monoclinic HfO₂ in #14, Nᵢ–Nᵢ, charge 0, C1 symmetry, local vibrational mode: the only one, mainly a stretch of N-N by RPBE at r²SCAN's lattice (remark: its lab check passed, but had no case like this) -> harmonic wavenumber ν̃ 2013 cm-1
OH-terminated α-cristobalite SiO₂(101) with 4.9 single Si-OH groups per nm², band of the bend of OH bonded to Si (one mode per cell) at the reacting site after the step O-H* + GaMe3 → O-GaMe2* + CH4, 1.6 nm² surface cell by r²SCAN+rVV10 (remark: such values missed their lab check in r2SCAN+rVV10; the product may have lower forms) -> band position (harmonic approximation) 1011 cm-1, harmonic freq. (deuterated, H → D) 776 cm-1
Si(001)-2×1 with adsorbed H on all spectator sites, band of the Ge-C stretch of CH3 bonded to Ge (mixed with the motion of the slab's own bonds; one mode per cell) at the reacting site after the step SiH3CH3(g) → SiH3* + CH3* (at the two atoms of one dimer (bare Ge and bare Ge)), 2.4 nm² surface cell by r²SCAN+rVV10 (remark: the product may have lower forms) -> band position (harmonic approximation) 568 cm-1, harmonic freq. (deuterated, H → D) 522 cm-1
AlN(0001), with NH2 on three in four of the top Al atoms and NH3 on the rest, band of the wag of NH2 bonded to Al (mixed with the rock of NH2 bonded to Al; motion of the slab's own bonds; the highest in wavenumber of 3 such; one mode per cell), 1.0 nm² cell by PBEsol (remark: the slab has an unscreened polarization field) -> band position (harmonic approximation) 745 cm-1